Calculated properties

## ordered Cd0.125Hg0.375Mg0.5S0.25Se0.75 (Cm)
PET-OMAD-S (machine-learned potential) results
bulk modulus: 50 GPa

## SiGe3C6 (Cm)
MACE-MPA-0 (machine-learned potential) results
bulk modulus: 166 GPa

## Cd2MgSSe2 (P3m1)
PET-OMat-S (machine-learned potential) results
bulk modulus: 63 GPa

## Al3In2P3S3 (Pmm2)
PET-MAD-S 1.6 (machine-learned potential) results
bulk modulus: 49 GPa

## ordered W1.5Mo0.5TaAl (Pm)
HSE results
bulk modulus: 241 GPa

## ordered Zn0.5Cd0.5GeN2 (Pc)
SevenNet-0 (machine-learned potential) results
bulk modulus: 149 GPa

## I6Na2Re (P-31m)
rVV10 results
remark: not the ground state
bulk modulus: 12 GPa

## CoCu8NiPt4 (P2/m)
PET-OMat-S (machine-learned potential) results
bulk modulus: 176 GPa

## AlCu4Sc5 (P4/mmm)
PET-MAD-S 1.6 (machine-learned potential) results
bulk modulus: 82 GPa

## Al3Zn (C2/m)
PET-OMat-S (machine-learned potential) results
bulk modulus: 74 GPa

## Cu2PbSn3 (Pn-3m)
PET-OMat-S (machine-learned potential) results
bulk modulus: 59 GPa

## MgY2Zn4 (C2/m)
HSE results
bulk modulus: 63 GPa

## Ni7Pd5Sc2Ti2 (I-42m)
MACE-MPA-0 (machine-learned potential) results
bulk modulus: 160 GPa

## Al7P3As4 (Cm)
GFN1-xTB (tight binding) results
bulk modulus: 69 GPa

## MgSSe2Te3Zn5 (Pm)
SevenNet-l3i5+D3(BJ) (machine-learned potential) results
bulk modulus: 56 GPa

## Hf6NO (P-31c)
MACE-MPA-0 (machine-learned potential) results
bulk modulus: 160 GPa

## Ge4Pt2Ta3Zr (Cm)
GGA-PBEsol results
bulk modulus: 185 GPa

## AgAlSSe (Cc)
HSE results
bulk modulus: 61 GPa

## BaGePtSr (R3m)
GGA-PBEsol results
bulk modulus: 22 GPa

## CoFe2Mn (P-6m2)
GGA-PBEsol results
bulk modulus: 231 GPa

## SrPbScBiO6 (R3)
SevenNet-l3i5+D3(BJ) (machine-learned potential) results
bulk modulus: 123 GPa

## Al2Au6Ni7Pd (C2)
EAM (force field) results
bulk modulus: 127 GPa

## Au2PSr (I-4m2)
BEEF-vdW results
bulk modulus: 61 GPa

## Au3In2Pd4 (C2/m)
MACE-MPA-0 (machine-learned potential) results
bulk modulus: 123 GPa

## CGa6Ti10 (P-31m)
SevenNet-l3i5 (machine-learned potential) results
bulk modulus: 108 GPa

## Pd5Ni7 (C2/m)
MACE-MPA-0 (machine-learned potential) results
bulk modulus: 178 GPa

## Ni3Ti7 (P63mc)
SevenNet-l3i5 (machine-learned potential) results
bulk modulus: 122 GPa

## HfMoN (P4/nmm)
GGA-PBEsol results
bulk modulus: 273 GPa

## AgInTe4 (P-1)
MACE-MPA-0 (machine-learned potential) results
bulk modulus: 26 GPa

## AuIn2NiPd (P3m1)
GGA-PBEsol results
bulk modulus: 123 GPa

## Ag3Au2 (R-3m)
EAM (force field) results
bulk modulus: 122 GPa

## Ag2AuGaF6 (C2/m)
GGA-PBEsol results
bulk modulus: 56 GPa